DFT results

With HSE06-D3(BJ)//r2SCAN+rVV10, we obtain for the reaction O-[C4H12NSi]* + MoO2Br2 → O-MoOBr2(O[C4H12NSi])* at a full inhibitor layer of bis(dimethylamino)dimethylsilane (bound by SiMe2(NMe2)2 + H* → SiC4H12N* + C2H7N; 2.1 per nm²) on a-SiO2 with an OH site density of 4.1 sites/nm² (1.45 nm² supercell) (remark: not checked against measurements; one patch of a glass that a learned potential made; the slab has a lower form) an apparent activation energy relative to the separated reactants of 0.75 eV, an activation energy Ea referenced to the adsorbed state of 1.56 eV and a reaction energy before product desorption, relative to the separated reactants of -0.27 eV.